DFT results

formula & symmetry & theory & linear dichroism of the C K edge [Mb] & depth of the C K edge's first peak under the conduction band by the Bethe-Salpeter equation [eV] \\
\hline
Sr$_2$O(CN$_2$) & C2/c, No. 15 & BSE on r2SCAN & 19.00 & 3.2 \\
zinc cyanamide & I$\bar{4}$2d, No. 122 & BSE on r2SCAN & 16.00 & 3.0 \\
CaZn(CO3)2 & R-3 & BSE on r2SCAN & 26.10 & 5.1 \\
Lu2CI2 & R-3m & BSE on r2SCAN & 2.60 & -0.5 \\
dichlorodifluoromethane & Fdd2, No. 43 & BSE on r2SCAN & 20.70 & 5.4 \\